Simulation summary

RbInH4 (I41/a) by r²SCAN → strongest Raman line between 1500 and 3000 cm⁻¹ 1702 cm⁻¹, scattering efficiency of the strongest Raman line between 1500 and 3000 cm⁻¹ 455.9 10⁻⁹ per cm and steradian, scattering efficiency of all the Raman lines between 1500 and 3000 cm⁻¹, longitudinal ones aside 694.4 10⁻⁹ per cm and steradian, share of the strongest Raman line between 1500 and 3000 cm⁻¹ in the spectrum's area 42 %
RbGaH4 (F-43m) by r²SCAN → strongest Raman line between 1500 and 3000 cm⁻¹ 1868 cm⁻¹, scattering efficiency of the strongest Raman line between 1500 and 3000 cm⁻¹ 519.5 10⁻⁹ per cm and steradian, scattering efficiency of all the Raman lines between 1500 and 3000 cm⁻¹, longitudinal ones aside 681.7 10⁻⁹ per cm and steradian, share of the strongest Raman line between 1500 and 3000 cm⁻¹ in the spectrum's area 59 %